scission of chemisorbed CH3NH2 into adsorbed CH3 and adsorbed NH2 on CsCl-type RuSi(110) with Ru/Si termination / rev-vdW-DF2 (remark: this method missed its lab check) / E_a from the adsorbed reactant: 2.33 eV / transition-state level on the energy profile, with the gas-phase reactant as zero: 1.16 eV
RhSi (rhodium monosilicide) (space group Pnma), interstitial N diffusion, transport along [100], the axis of lowest mobility / RPBE + harmonic transition-state theory on rescaled r2SCAN geometries and vibrations (remark: not checked against measurements) / log₁₀ D (D in m²/s) at 100 °C: -27.9 / log₁₀ D (D in m²/s) at 400 °C: -18.2 / log₁₀ D (D in m²/s) at 800 °C: -13.7 / apparent activation energy of the diffusion coefficient at 400 °C: 1.61 eV / common logarithm of the diffusion frequency factor D₀ in m²/s at 400 °C: -6.1
a-InGaZnO4, O atom (bonded to 1 In, 2 Ga and 1 Zn; 2.77 Å from the defect) at an O vacancy holding one H (charge -1; as H on metal; the missing O was bonded to 1 In, 1 Ga and 1 Zn; nearest metals Zn at 2.0 Å, In at 2.1 Å, Ga at 2.2 Å, Ga at 2.6 Å and Ga at 2.9 Å) / r²SCAN (remark: such values missed their lab check; a learned potential made the glass; it may ionize in a larger cell; metals trap two of the electrons, and in HSE06 such forms are almost never as stable as charge +1) / ¹⁷O quadrupolar coupling constant C_Q: -3.06 MHz / electric-field-gradient (EFG) asymmetry η: 0.29
adsorbate-free Rh(111), surface Rh atom (bonded to 9 Rh, and to N of the adsorbate; 0.1 Å above the adsorbate-free surface's top heavy atom; one of 3 alike) beside intact adsorbed N2O, surface coverage 1.01 nm⁻² / r2SCAN on r2SCAN+rVV10 geometries (remark: at best metastable, as a reacted form is lower) / ground-state partial charge on Rh from Bader analysis: 0.14 e / q_Bader(Rh) with the core hole (hole charge included): 0.01 e / range of initial-state Rh 3d5/2 core-level shifts among like atoms (max − min): 0.11 eV
neighbouring upper- and lower-sublayer Se vacancies in free-standing monolayer 1T-ZrSe2 / r2SCAN+rVV10 (remark: depends on the cell's size; the same atoms are lower as another defect; not checked against measurements) / neutral-state formation energy with the Se chemical potential set to elemental solid Se: 6.24 eV / formation energy of the neutral defect under Zr-rich conditions: 1.75 eV / formation energy of the neutral defect under Se-rich conditions: 6.24 eV
gas-phase ligand exchange Ru(C2H5)Cp(CO)2 + Al(CH3)3 → Ru(CH3)Cp(CO)2 + Al(C2H5)(CH3)2 / transition-state theory with Eckart tunneling on PW6B95-D3(BJ)//ωB97X-D3(BJ) (remark: not checked against measurements; a lower saddle may exist) / log₁₀ of the rate coefficient in cm³ molecule⁻¹ s⁻¹ at 100 °C in the high-pressure limit: -33.9 / log₁₀ of the rate coefficient in cm³ molecule⁻¹ s⁻¹ at 200 °C in the high-pressure limit: -30.1 / log₁₀ of the rate coefficient in cm³ molecule⁻¹ s⁻¹ at 300 °C in the high-pressure limit: -27.6 / log₁₀ of the rate coefficient in cm³ molecule⁻¹ s⁻¹ at 400 °C in the high-pressure limit: -25.9
the reaction SiCl3I* → SiCl3* + I* on Co/Si-terminated CoSi(100) / RPBE//rev-vdW-DF2 / transition-state level on the energy profile, with the gas-phase reactant as zero: 0.29 eV
reaction Cu(P(CH3)3)(acac)* + H* → Cu(P(CH3)3)* + Hacac* on Cu(111), Hacac: acetylacetone (enol), acac: acetylacetonate / optB88-vdW//rev-vdW-DF2 (remark: the same calculation in rev-vdW-DF2 missed its lab check; the path may rise further; only an estimate, as no saddle converged) / E_TS − E_IS, with the reactants adsorbed separately as the initial state: 0.95 eV
gas-phase reaction Si(CH3)3(N(CH3)2) + SiF(OSiH3)3 → SiF(CH3)3 + Si(OSiH3)3(N(CH3)2), second reactant: a molecular model of a fluoride; surface modeled: silica / ωB97X-D3(BJ) / interatomic distance R(Si-F) of the newly created bond in the first product: 1.62 Å / MBO of the newly formed Si–F bond in product 1: 1.07 / Hirshfeld charge of Si in the first product: 0.45 e / Si-N distance (new bond, second product): 1.69 Å / Mayer bond index for the Si-N bond formed in the second product: 1.21 / q(Si) (Hirshfeld, reaction site, second product): 0.57 e
Al2Sc (space group Fd-3m), interstitial Sc, Sc-Sc dumbbell on Sc's site, oriented about ⟨1-10⟩ / r2SCAN + dilute-defect thermodynamics (remark: not checked against measurements) / Arrhenius formation energy at 300 °C at exact stoichiometry: 5.42 eV / effective formation energy at 300 °C with 0.2 at.% excess Al: 6.48 eV / effective formation energy at 300 °C with 0.2 at.% excess Sc: 4.37 eV
reaction MoHCp2* → MoCp2* + H* on Si-terminated tetragonal MoSi2(112) / harmonic transition-state theory on rev-vdW-DF2 (remark: this method missed its lab check on barriers) / decadic logarithm of the forward rate coefficient in s⁻¹ at 200 °C: 10.4 / decadic logarithm of the forward rate coefficient in s⁻¹ at 300 °C: 11.0 / decadic logarithm of the forward rate coefficient in s⁻¹ at 400 °C: 11.5 / log10(k_rev/s⁻¹) at 300 °C, per site at unit coverages: 7.2
reaction NH3* + F* → NH2* + HF* on Ru(0001) precovered with 5.9 N per nm², surface cell area 1.02 nm² / harmonic transition-state theory on RPBE//rev-vdW-DF2 / lg(k_f/s⁻¹) at 200 °C, site-normalised, unit coverages: 0.5 / lg(k_f/s⁻¹) at 300 °C, site-normalised, unit coverages: 2.7 / lg(k_f/s⁻¹) at 400 °C, site-normalised, unit coverages: 4.2 / log10(k_rev/s⁻¹) at 300 °C, per site at unit coverages: 8.6
MoC (molybdenum monocarbide) (space group P-6m2), interstitial Co diffusion / PBEsol on r2SCAN geometries / transition-state cobalt magnetic moment: 0.0 μB
dissociation of gaseous V(OH)2 into V(OH) and OH / B2GP-PLYP-D3(BJ)//ωB97X-D3(BJ) (remark: not checked against measurements) / bond strength (BDE, 0 K): 5.27 eV
N_O in amorphous In-Ga-Zn-O (In:Ga:Zn = 2:1:3), O position with first-shell Zn at 1.94, 1.97 Å and In at 2.12, 2.27 Å in the undefected host, E_F at the CB minimum, (1/2)N2 and (1/2)O2 as energy references / HSE06 (relaxed in HSE06) (remark: a learned potential made the glass; not checked against measurements, and a related check on crystals missed; one site in one model) / E_form, charge state +1: 5.67 eV / E_form, charge state 0: 4.86 eV / E_form, charge state -1: 4.03 eV
the gas-phase dissociation GaH3(PH3) → GaH3 + PH3 / PBE0-D3(BJ)//ωB97X-D3(BJ) (remark: not checked against measurements) / bond strength (BDE, 0 K): 0.55 eV